rev-vdW-DF2 run on hexagonal IrPtGe (iridium platinum germanide) (P-62m) finished: volume = 15.5 Å3/atom
DFT-PBEsol run on tetragonal intermetallic W2Pt (I4/mcm) finished: softest optical mode frequency at q = 0 (negative if unstable) = 70.81 cm-1
DFT-PBEsol run on rhombohedral nickel metasilicate (NiSiO3) (R-3), -1.5% uniaxial strain along [0001] finished: maximum site-projected spin moment = 1.571 μ_B, energy relative to the unstrained structure = 1.871 meV/atom, longitudinal stress in uniaxial tension (+) or compression (−) = -4.591 GPa
DFT-PBEsol run on pyrite-type GeN2, +0.5% biaxial strain in the (001) plane finished: static ε_r = 16.1
optB88-vdW run on monoclinic Ge7C (Pm) finished: density of states within about 0.2 eV of the Fermi energy = 0.127 states/eV per atom
DFT (r2SCAN) run on rhombohedral InGa3As4 (indium gallium arsenide) (R3m) (remark: without LO-TO splitting) finished: ω_max(Γ) = 269 cm-1
DFT (r2SCAN) run on orthorhombic LaScSe3 (lanthanum scandium selenide) (Pnma) finished: softest optical mode frequency at q = 0 (negative if unstable) = 39.05 cm-1, direction-averaged optical dielectric constant = 8.301, static refractive index n(0) averaged over directions = 2.881
MACE-MPA-0 (machine-learned potential) run on tetragonal Pd5SnGe (palladium tin germanide) (P4/mmm) finished: softest optical mode frequency at q = 0 (negative if unstable) = 76.86 cm-1
DFT-PBEsol run on cubic ZrMnCoGe (zirconium manganese cobalt germanide) (F-43m), +3% biaxial strain in the (001) plane, other dimensions held finished: softest optical mode frequency at q = 0 (negative if unstable) = 165.4 cm-1
DFT-PBEsol run on Zn3SSe2 (Immm) finished: volume = 17.5 Å3/atom
PET-MAD-S 1.6 (machine-learned potential) run on rhombohedral SnCd4SSe4 (R3m) finished: elastic constant C44 = 30.90 GPa, polycrystalline Poisson's ratio ν (Hill average) = 0.302, longitudinal sound speed in the polycrystalline material = 3.915 km s⁻¹, transverse elastic wave velocity in the polycrystal = 2.084 km s⁻¹, elastic-constant Debye temperature T_D = 243.1 K
PET-OMAD-S (machine-learned potential) run on hexagonal intermetallic Zr3Au3Cu2 (P-62m) finished: softest optical mode frequency at q = 0 (negative if unstable) = 73.93 cm-1
PET-MAD-S 1.6 (machine-learned potential) run on monoclinic Lu2C3N6 (C2/m) finished: E_f = -0.94 eV per atom
DFT-PBEsol run on tetragonal intermetallic Ca2Ag (I4/mcm) finished: volume = 29.7 Å3/atom
DFT-PBEsol run on TaVCu6Zn4 (I4/mmm) finished: density of states within about 0.4 eV of the Fermi energy = 0.489 states/eV per atom
HSE06+D3(BJ) run on rhombohedral BiGaSe3 (bismuth gallium selenide) (R3m) finished: calculated direct band gap = 0.981 eV